Computed values

Calculations on Mg2Cd4ZnHgTe8 in Imm2 (+1% biaxial strain in the (001) plane) with PBE yield an elastic strain energy of 0.827 meV atom⁻¹ and an average in-plane stress (σ_xx + σ_yy)/2 (tensile > 0) of 0.377 GPa.
With PBEsol, we obtain for the strontium scandium hafnium oxide SrSc2HfO6 in Imm2 (-0.75% biaxial strain in the (001) plane) a lattice parameter a of 5.710 Å, a b lattice parameter of 7.873 Å, a c of 5.507 Å, a mass density of 6.064 g/cc, an average distance from each atom to its closest neighbor of 2.059 Å and a shortest Hf nearest-neighbour distance of 2.018 Å.
With SevenNet-0 (machine-learned potential), we obtain for In5AlP6 in Cm (+3% uniaxial strain along [001]) an elastic strain energy of 4.558 meV atom⁻¹ and a σ (uniaxial, tension positive) of 1.941 GPa.
With HSE06@PBE, we obtain for Na2HCl in R-3m (+2% biaxial strain in the (0001) plane) a calculated energy band gap of 4.98 eV.
With r2SCAN, we obtain for the mercury cadmium selenide HgCdSe2 in P3m1 an average volume per atom of 29.3 A^3/atom.
With r2SCAN, we obtain for NbSi2C3 in I-4m2 (-1% uniaxial strain along [001]) an average volume per atom of 11.6 A^3/atom.
With PET-OMat-S (machine-learned potential), we obtain for PdFe2 in Immm (remark: doubtful: it relaxed to a cell whose proportions differ from the given one's by over 8%) a ΔH_f of 0.02 eV/atom.
With r2SCAN, we obtain for the gallium aluminum arsenide GaAl2As3 in Cm a lattice parameter a of 13.31 Å, a b lattice parameter of 4.014 Å, a c of 11.34 Å, a mass density of 4.223 g/cc and an average distance from each atom to its closest neighbor of 2.456 Å.
With SCAN, we obtain for SnGe3Si2N8 in Imm2 (remark: doubtful) a hole conductivity effective mass (directional harmonic mean) of 0.913 m_0.
With PBE, we obtain for the hafnium cobalt germanide Hf4Co7Ge6 in Im-3m (+1.5% shear strain between [110] and [001]) a DOS within ~0.4 eV of E_F of 0.444 states/eV per atom.
With PET-MAD-S 1.6+D3(BJ) (machine-learned potential), we obtain for rock-salt GaN in Fm-3m (+1.6% uniaxial strain along [111]) an elastic strain energy of 3.684 meV atom⁻¹ and a σ (uniaxial, tension positive) of 8.064 GPa.
With rev-vdW-DF2, we obtain for the tungsten molybdenum telluride WMoTe4 in P-3m1 (remark: doubtful) a hole conductivity effective mass (directional harmonic mean) of 0.568 m_0.
Calculations on pyrite-type GeO2 (on the lattice of RuO2) with PET-OMat-S (machine-learned potential) yield a shear modulus (VRH average) of 107.5 GPa, a polycrystalline Young's modulus (Hill) of 263.9 GPa, an elastic tensor component C11 of 299.6 GPa, an elastic tensor component C12 of 91.88 GPa, an elastic tensor component C44 of 110.0 GPa and a Poisson's ratio (Hill) of 0.227. When unstrained GeO2 (amorphous) is measured, the Poisson's ratio is 0.209 (298 K). When unstrained GeO2 (amorphous, glass) is measured, the Young's modulus is 43.3 GPa. When unstrained GeO2 (amorphous, vitreous) is measured, the shear modulus is 18.1 GPa (298 K).
With PBE+D3(BJ), we obtain for the titanium vanadium sulfide TiVS4 in P-3m1 a ΔH_f of -1.18 eV/atom.
Calculations on spinel MgLu2Se4 with PBE yield a ΔH_f of -1.65 eV/atom.
Calculations on intermetallic WCoNi2 in F-43m with SevenNet-l3i5 (machine-learned potential) (remark: without LO-TO splitting) yield a top zone-centre optical mode of 214 cm⁻¹.